First-principles data

[r2SCAN+rVV10] Cd2Sn4Zn2O7N in P1, far pair (remark: doubtful: the reference from which the result counts may be unsound): pair interaction energy (negative = attractive) = 0.001 eV
[mBEEF] Ca4LaY3Te7S in P1, close pair (remark: doubtful: it includes the strain energy of another functional's geometry): pair interaction energy (negative = attractive) = -0.162 eV
[MACE-MPA-0 (machine-learned potential)] Sr4Zn3SF13 in Pm, close pair: pair interaction energy (negative = attractive) = -0.848 eV
[DFT (PBEsol)] ordered Ga3.5Al3.5O6F in P-1, middle pair (remark: doubtful): pair interaction energy (negative = attractive) = -0.103 eV
[DFT (r2SCAN)] CrFe8Ge3 in P-1, middle pair (remark: doubtful: it includes the strain energy of another functional's geometry): pair interaction energy (negative = attractive) = 0.037 eV
[r2SCAN+SOC] Zr5TaAsN5 in P1, middle pair (remark: doubtful: it includes the strain energy of another functional's geometry): pair interaction energy (negative = attractive) = -1.129 eV
[r2SCAN+rVV10] ordered In7.5Ga4.5Te6Se5As in Cm, far pair (remark: doubtful: the reference from which the result counts may be unsound): pair interaction energy (negative = attractive) = -0.145 eV
[PET-OMat-S (machine-learned potential)] ordered Cd4.5Zn6.5AlO12 in Cm, close pair (remark: doubtful: the cells may differ in a second way, such as a distortion that only some of them made, so their differences needn't come from the stated change): pair interaction energy (negative = attractive) = 0.709 eV
[TPSS] Nb2Pt2S7Br in P3m1, middle pair (remark: doubtful: it includes the strain energy of another functional's geometry): pair interaction energy (negative = attractive) = 0.995 eV
[B3PW91] Al4GaB7P12 in Cm, close pair (remark: doubtful: it includes the strain energy of another functional's geometry): pair interaction energy (negative = attractive) = -0.476 eV
[SevenNet-0 (machine-learned potential)] Sc2PdPt8Bi in I4/mmm, middle pair: pair interaction energy (negative = attractive) = -0.012 eV
[BEEF-vdW] NbSi7N8O4 in P1, close pair (remark: doubtful: it includes the strain energy of another functional's geometry): pair interaction energy (negative = attractive) = -1.069 eV
[rev-vdW-DF2] Cd4Zn3SeS6 in C2, middle pair (remark: doubtful: it includes the strain energy of another functional's geometry): pair interaction energy (negative = attractive) = 0.028 eV
[rVV10] Al2In13Ga9Se24 in P31m, close pair: pair interaction energy (negative = attractive) = 0.177 eV
[hybrid DFT (HSE06)] Zr6N7Br in P1, close pair (remark: doubtful: it includes the strain energy of another functional's geometry): pair interaction energy (negative = attractive) = -8.556 eV
[vdW-DF2] Ga19Pb2N9P12 in P1, close pair (remark: doubtful: it includes the strain energy of another functional's geometry): pair interaction energy (negative = attractive) = -2.341 eV
[hybrid DFT (HSE06)] Zn4AuP7 in P1, close pair (remark: doubtful: it includes the strain energy of another functional's geometry): pair interaction energy (negative = attractive) = -0.574 eV
[hybrid DFT (HSE06)] Sr3Ca5LuAs6 in C2/m, far pair (remark: doubtful: it includes the strain energy of another functional's geometry): pair interaction energy (negative = attractive) = -0.062 eV
[DFT (r2SCAN)] Cu10Sn5Te13I2 in P1, close pair (remark: doubtful: the reference from which the result counts may be unsound): pair interaction energy (negative = attractive) = 0.197 eV
[GAM] Hg7ZnAsTe7 in P1, close pair (remark: doubtful: it includes the strain energy of another functional's geometry): pair interaction energy (negative = attractive) = 0.027 eV
[PET-OMat-S (machine-learned potential)] Nb2Si25C27 in Imm2, close pair: pair interaction energy (negative = attractive) = -0.033 eV
[WC] Hf2Nb16C15 in P1, close pair (remark: doubtful: it includes the strain energy of another functional's geometry): pair interaction energy (negative = attractive) = 0.140 eV
[PET-OMat-S (machine-learned potential)] Cu6As2PS7 in Cc, middle pair: pair interaction energy (negative = attractive) = -0.003 eV
[PET-OMAD-S (machine-learned potential)] AlIn8As9 in Cm, close pair: pair interaction energy (negative = attractive) = -0.002 eV